First-principles data

bcc Mo bicrystal with Re at its Σ3 (110) twist boundary, Γ = 1/0.84 atoms/nm²
functional: DFT-r2SCAN
remark: not checked against measurements
surface segregation energy from a substitutional site in bulk Mo, solute left at its as-cleaved site (negative if bound): 0.00 eV

a 2-atom Ir cluster on α-cristobalite SiO2(101) with 4.9 single silanols per nm², lowest form found, unreacted with the surface
functional: rev-vdW-DF2
remark: the same calculation in r2SCAN+rVV10 missed its lab check; may include a change of the surface itself; rests on an intact structure that is metastable against reacting with the surface
−E_form per atom of the adsorbed cluster, relative to isolated adatoms (positive = stable): 1.56 eV
dissociation energy for loss of one atom as an isolated adatom: 3.12 eV

clean (0001) facet of Ru, reaction MoO2Cl2 → MoO2Cl* + Cl* at a full inhibitor layer of ethanol (bound by EtOH → C2H5O* + ½ H2; 5.7 per nm²), 1.57 nm² supercell
functional: optB88-vdW//r²SCAN+rVV10
remark: not checked against measurements; the inhibitors move aside, over an unknown barrier; the top may be a constrained point on the way into the layer
apparent barrier (transition state vs. separated reactants): -0.10 eV

baddeleyite-type HfO2, Si–vacancy defect pair (Si_Hf–Vac_O), charge -1, spin 1/2, on the O site with 3 Hf at a mean 2.08 Å, about C1 symmetry, nucleus: O with 3 Hf at 2.04 to 2.14 Å, 2.88 Å from the atom with the most spin
functional: r²SCAN on HSE06 geometries
¹⁷O NQCC: -0.93 MHz
Voronoi atomic spin population ρ: 0.023 electrons